DFT results

Calculations on Cu5Au5Al2 in C2/m with DFT (r2SCAN) yield an elastic constant (C11) of 181 GPa, an elastic constant (C12) of 141 GPa, an elastic constant (C13) of 130 GPa, an elastic constant (C22) of 167 GPa, an elastic constant (C23) of 140 GPa and an elastic constant (C33) of 177 GPa.
With DFT (r2SCAN), we obtain for LaCuO3 in Ama2 an elastic constant (C11) of 293 GPa, an elastic constant (C12) of 78.2 GPa, an elastic constant (C13) of 91.3 GPa, an elastic constant (C22) of 205 GPa, an elastic constant (C23) of 85.7 GPa and an elastic constant (C33) of 159 GPa.